## Na₂CdGeSe₄ [I-42m, #121]
r2SCAN results
mean high-frequency relative permittivity: 5.872
long-wavelength refractive index n∞ averaged over polarisation directions: 2.423

## Mg₂Ge₃O₈ [C2/m, #12]
r²SCAN+D3(BJ)-ATM results
mean high-frequency relative permittivity: 3.284
long-wavelength refractive index n∞ averaged over polarisation directions: 1.812

## In₂Al₂P₃As [R3m, #160], +2% [0001] uniaxial strain, lateral dimensions fixed
r2SCAN results
remark: doubtful
mean high-frequency relative permittivity: 8.855
long-wavelength refractive index n∞ averaged over polarisation directions: 2.976

## LiCuAl₂SeTe₃ [P1, #1]
PBEsol results
mean high-frequency relative permittivity: 7.879
long-wavelength refractive index n∞ averaged over polarisation directions: 2.807